Calculated properties

Q: What does binary-encounter-Bethe (BEB) theory on G0W0 levels//ωB97X-D3(BJ) give for gaseous Pt(OH)2 (name: dihydroxoplatinum) (remark: not checked against measurements; a ground state's spin is unsure)?
A: The total electron ionization cross section at 70 eV is 10.7 Å², the total electron ionization cross section at 100 eV is 10.7 Å², the total electron ionization cross section at 200 eV is 8.97 Å², the total electron ionization cross section at 500 eV is 5.51 Å² and the total electron ionization cross section at 1000 eV is 3.40 Å².

Q: What does binary-encounter-Bethe (BEB) theory on G0W0 levels//ωB97X-D3(BJ) give for gaseous TeCl2 (name: tellurium dichloride) (remark: not checked against measurements)?
A: The total electron ionization cross section at 70 eV is 12.1 Å², the total electron ionization cross section at 100 eV is 11.3 Å², the total electron ionization cross section at 200 eV is 8.39 Å², the total electron ionization cross section at 500 eV is 4.68 Å² and the total electron ionization cross section at 1000 eV is 2.77 Å².

Task: estimate the binary-encounter-Bethe (BEB) theory on G0W0 levels//ωB97X-D3(BJ) result for gaseous SnCl2(NMe3) (name: dichloro(trimethylamine)tin) (remark: not checked against measurements).
Answer: total electron ionization cross section at 70 eV 22.8 Å², total electron ionization cross section at 100 eV 21.7 Å², total electron ionization cross section at 200 eV 16.7 Å², total electron ionization cross section at 500 eV 9.51 Å² and total electron ionization cross section at 1000 eV 5.70 Å²

Task: estimate the binary-encounter-Bethe (BEB) theory on G0W0 levels//ωB97X-D3(BJ) result for gaseous TeCl(NiPr2) (name: chloro(diisopropylamido)tellurium) (remark: not checked against measurements).
Answer: total electron ionization cross section at 70 eV 28.9 Å², total electron ionization cross section at 100 eV 27.7 Å², total electron ionization cross section at 200 eV 21.3 Å², total electron ionization cross section at 500 eV 12.2 Å² and total electron ionization cross section at 1000 eV 7.35 Å²

Task: estimate the binary-encounter-Bethe (BEB) theory on G0W0 levels//ωB97X-D3(BJ) result for gaseous GeH3(NHMe) (name: (methylamino)germane) (remark: not checked against measurements).
Answer: total electron ionization cross section at 70 eV 10.4 Å², total electron ionization cross section at 100 eV 9.92 Å², total electron ionization cross section at 200 eV 7.65 Å², total electron ionization cross section at 500 eV 4.38 Å² and total electron ionization cross section at 1000 eV 2.63 Å²

Task: estimate the binary-encounter-Bethe (BEB) theory on G0W0 levels//ωB97X-D3(BJ) result for gaseous dmap (name: 1-dimethylamino-2-propoxyl radical) (remark: not checked against measurements).
Answer: total electron ionization cross section at 70 eV 18.5 Å², total electron ionization cross section at 100 eV 18.1 Å², total electron ionization cross section at 200 eV 14.6 Å², total electron ionization cross section at 500 eV 8.62 Å² and total electron ionization cross section at 1000 eV 5.24 Å²

Task: estimate the binary-encounter-Bethe (BEB) theory on Hartree-Fock orbitals with an ωB97M-V threshold result for gaseous MgCp(CF3) (name: (cyclopentadienyl)(trifluoromethyl)magnesium) (remark: not checked against measurements).
Answer: total electron ionization cross section at 70 eV 16.1 Å², total electron ionization cross section at 100 eV 16.2 Å², total electron ionization cross section at 200 eV 13.5 Å², total electron ionization cross section at 500 eV 8.31 Å² and total electron ionization cross section at 1000 eV 5.14 Å²

Task: estimate the binary-encounter-Bethe (BEB) theory on Hartree-Fock orbitals with an ωB97M-V threshold result for gaseous AsMe2(OtBu) (name: (tert-butoxy)dimethylarsine) (remark: not checked against measurements).
Answer: total electron ionization cross section at 70 eV 21.4 Å², total electron ionization cross section at 100 eV 20.8 Å², total electron ionization cross section at 200 eV 16.5 Å², total electron ionization cross section at 500 eV 9.66 Å² and total electron ionization cross section at 1000 eV 5.85 Å²

Task: estimate the binary-encounter-Bethe (BEB) theory on G0W0 levels//ωB97X-D3(BJ) result for gaseous OsO2Cl2 (name: dichlorodioxoosmium) (remark: not checked against measurements).
Answer: total electron ionization cross section at 70 eV 14.1 Å², total electron ionization cross section at 100 eV 14.0 Å², total electron ionization cross section at 200 eV 11.4 Å², total electron ionization cross section at 500 eV 6.88 Å² and total electron ionization cross section at 1000 eV 4.21 Å²

Q: What does binary-encounter-Bethe (BEB) theory on G0W0 levels//ωB97X-D3(BJ) give for gaseous CuS (name: copper monosulfide) (remark: not checked against measurements)?
A: The total electron ionization cross section at 70 eV is 7.47 Å², the total electron ionization cross section at 100 eV is 7.51 Å², the total electron ionization cross section at 200 eV is 6.58 Å², the total electron ionization cross section at 500 eV is 4.38 Å² and the total electron ionization cross section at 1000 eV is 2.84 Å².

Task: estimate the binary-encounter-Bethe (BEB) theory on G0W0 levels//ωB97X-D3(BJ) result for gaseous MoH(CO) (name: carbonylhydridomolybdenum) (remark: not checked against measurements).
Answer: total electron ionization cross section at 70 eV 9.86 Å², total electron ionization cross section at 100 eV 9.52 Å², total electron ionization cross section at 200 eV 7.58 Å², total electron ionization cross section at 500 eV 4.49 Å² and total electron ionization cross section at 1000 eV 2.74 Å²

Q: What does binary-encounter-Bethe (BEB) theory on G0W0 levels//ωB97X-D3(BJ) give for gaseous SiHCl (name: chlorosilylene) (remark: not checked against measurements)?
A: The total electron ionization cross section at 70 eV is 7.58 Å², the total electron ionization cross section at 100 eV is 7.03 Å², the total electron ionization cross section at 200 eV is 5.19 Å², the total electron ionization cross section at 500 eV is 2.88 Å² and the total electron ionization cross section at 1000 eV is 1.70 Å².